Computed values

rev-vdW-DF2 predicts that the band of the bend of SiH bonded to three Si (4 modes per cell) at the reacting site after the step Si-H* + SiMe3(NMe2) → Si-SiMe3* + HNMe2 on Si(110), with one H on each top Si atom (1.3 nm² cell) (remark: not checked against measurements; the product may have lower forms) has an infrared intensity (per cell, field normal to the surface) of 1.9 km/mol.
r²SCAN+rVV10 predicts that the band of the Si-O stretch of O bonded to Hf and Si (mixed with the bend of OH bonded to Hf and Si; one mode per cell) at the reacting site after the step O-HfCl3* + N2H4 → O-HfCl2(NHNH2)* + HCl (earlier: HfCl4 binds at O-H and loses Cl as HCl) on (101)-oriented alpha-cristobalite SiO2 with 4.9 Q3 Si-OH surface sites per nm² (supercell cross-section 1.6 nm²) (remark: not checked against measurements; the product may have lower forms) has an infrared intensity (per cell, field normal to the surface) of 84 km/mol.